HSE06 predicts that Sb2AsSe2 [C2/m] has a computed least direct gap of 0.52 eV.